## Si dangling bond (backed by two O and one Si) with added CH3 near the interface of SiO2 on Si0.75Ge0.25(110) strained to Si, 1.4 Å deep in a-SiO2, measured from interface 1
DFT-r2SCAN results
remark: one site in one model; the site was built around H, so may be tight; a lower structure may be missing; not checked against measurements
passivation reaction energy (negative if exothermic) exchanging atoms with graphite and H2 molecules (Fermi level at mid-gap of Si0.75Ge0.25): -2.08 eV
passivation reaction energy (negative if exothermic) from CH4, releasing 1/2 H2 (Fermi level at mid-gap of Si0.75Ge0.25): -0.84 eV

## elementary step HfHCl2* → HfHCl* + Cl* at the Hf/N-terminated (100) surface of HfN
RPBE//rev-vdW-DF2 results
remark: this method puts whole depositions too far uphill
reaction energy (each species adsorbed separately): 0.12 eV